DFT results

Crystal & System & Theory & Remark & Result \\
\hline
dried non-crystalline SiO₂ with strained, surface-exposed Si and free OH at an areal density of 1.4 nm⁻² & C atom (bonded to 3 H and C; 1.1 Å above the adsorbate-free surface's top heavy atom; one of 2 alike) of intact adsorbed SiH2(NEt2)2, coverage 0.69 per nm² & PBEsol ΔSCF on r2SCAN+rVV10 geometries & not checked against measurements; one small patch, and a learned potential made the glass; the surface is metastable, as it has a lower form; at best metastable, as a reacted form is lower & ΔE_B(C 1s) versus C bonded to 3 H and C in H2Si(NEt2)2 vapour 0.43 eV \\
reconstructed clean monoclinic HfO₂(001) in which each replaced O then gave way to 2 F, at 5.7 per nm² & recoil ejection of F from the surface, kick along the outward normal to the F atom, which has 1 F-Hf bond to the surface and is outermost, 1.06 nm² cell at 0 K & r2SCAN molecular dynamics & not checked against measurements; the fragment may still share charge with the slab where its flight was stopped; from the kinematics of one elastic head-on hit from behind, so not a sputtering threshold & minimum He ion energy needed to transfer the threshold recoil energy 13.6 eV; minimum Ne ion energy needed to transfer the threshold recoil energy 7.83 eV; minimum Ar ion energy needed to transfer the threshold recoil energy 8.95 eV; minimum Kr ion energy needed to transfer the threshold recoil energy 13.0 eV; minimum Xe ion energy needed to transfer the threshold recoil energy 17.7 eV; electron beam energy at the knock-on threshold 63.7 keV \\